DFT results

r²SCAN gives trigonal KPtP2O8 (P-3) a ρ × λ (worst axis) of 400 ×10⁻¹⁶ Ω m² and a charge-current spin polarization Pj of -95 %. r²SCAN predicts that AgIn3Sn (Fmmm) has an average Bader volume of Ag of 21.4 Å3, an average Bader volume of In of 25.5 Å3 and an average Bader volume of Sn of 29.2 Å3. r²SCAN+rVV10 predicts that orthorhombic PdRb2S2 (Immm) has an average net Bader charge per Rb atom of 0.78 e, an average net Bader charge per Pd atom of 0.22 e and an average net Bader charge per S atom of -0.89 e. r²SCAN gives Hf3Zr2Pt2 (C2/m) a formation energy per atom of -0.7 eV/atom. HSE06 gives trigonal GdAgTl2I6 (P-3) a calculated band gap of 3.2 eV. r²SCAN+rVV10 gives orthorhombic YLaSe3 (Pnma) a stiffness coefficient c44 of 38.2 GPa, a stiffness coefficient c55 of 37.6 GPa and a stiffness coefficient c66 of 47.4 GPa. r²SCAN predicts that HfMoN2 (Pnma) has a magnitude of CQ(Mo) of 1.95 MHz and a highest NQR transition frequency for Mo of 0.528 MHz. r²SCAN+rVV10 gives tetragonal PaFr2OCl5 (I4mm) a calculated band gap of 3.6 eV. r²SCAN gives rhombohedral NiMgCa6 (R-3m) an electric field gradient Vzz at Ca of -1.49 ×10²¹ V/m², an EFG asymmetry (Ca) of 0.63, a magnitude of CQ(Ca) of 1.47 MHz, a highest NQR transition frequency for Ca of 0.302 MHz, an electric field gradient Vzz at Mg of 0.29 ×10²¹ V/m² and an EFG asymmetry (Mg) of 0.00. HSE06 gives RbBa2Cr2F11 (I4/mmm) a calculated direct band gap of 5.96 eV. r²SCAN predicts that monoclinic HgBaNa2F8 (P2/m) has an electron effective mass mn* (density of states) of 12 m₀, an effective density of states in the conduction band at 300 K of 1e+21 cm⁻³, an energy of the next same-spin conduction band above the lowest conduction band of 0.20 eV, a mh of 3.2 m₀, a hole density-of-states effective mass of 8.0 m₀ and a valence band effective density of states Nv at 300 K of 5.7e+20 cm⁻³. r²SCAN+U gives Cs2UCl2F4 (C2/m) a magnitude of CQ(Cl) of 7.78 MHz, a highest NQR transition frequency for Cl of 3.93 MHz, an electric field gradient Vzz at F of 2.26 ×10²¹ V/m² and an EFG asymmetry (F) of 0.70.